Simulation summary

compound & symmetry & case & method & result \\
\hline
tetragonal Hf$_2$Ir$_2$CoNiAl$_2$ & #115 & +2% uniaxial strain along [100] & SevenNet-l3i5 (machine-learned potential) & strain energy E$_s$ -1.663 meV/atom; uniaxial stress (tension positive) -0.068 GPa \\
Hf3Zr3PdSb2 & P-62m & - & DFT-PBEsol & mean density of states in a window of roughly ±0.2 eV centred on E$_F$ 0.626 states/eV per atom \\
PbGe7SeTe7 & Cm & - & DFT-HSE06 & calculated VBM–CBM gap 0.72 eV \\
SnTe3 & P4/nmm & started as P21/m & r²SCAN+rVV10 & mass density 6.580 g/cm³; mean distance to the closest neighbouring atom 3.083 Å; lattice parameter along the a axis 4.407 Å; c-axis lattice parameter 13.03 Å; shortest interatomic distance involving Sn 3.049 Å \\
tetragonal intermetallic WMoCo$_2$ & #123 & - & SevenNet-l3i5 (machine-learned potential) & volume 13.1 Å3/atom \\
Hg3Zn2Se5 & Cm & - & vdW-DF2 & volume 30.4 Å3/atom \\
CuGaSnSe4 & Imma & on the lattice of CuAlSnSe4 & DFT-HSE06 & calculated min. direct gap 1.012 eV; median of the energy distribution of optical transitions 4.604 eV \\
Si & Ia-3 & -1.5% uniaxial strain along [110] & TM & strain energy E$_s$ 2.103 meV/atom; uniaxial stress (tension positive) -2.535 GPa \\
orthorhombic C$_2$N$_2$ & #61 & - & r²SCAN+D3(BJ) & hole effective mass m$_h$* harmonically averaged over directions 2.854 m₀ \\
monoclinic intermetallic Ni$_7$Li$_3$ & #12 & - & DFT (LDA) & mean density of states in a window of roughly ±0.2 eV centred on E$_F$ 1.243 states/eV per atom; DOS spin polarization near E$_F$ -23.17 %; largest local magnetic moment (spin contribution) 0.366 μB \\
rhombohedral scandium silver vanadium selenide (Sc$_3$Ag$_3$VSe$_8$) & #166 & - & DFT-HSE06 & magnetic moment 0.11 μB per atom \\
monoclinic As$_2$Se$_5$ & #12 & - & rev-vdW-DF2 & mean density of states in a window of roughly ±0.2 eV centred on E$_F$ 0.067 states/eV per atom \\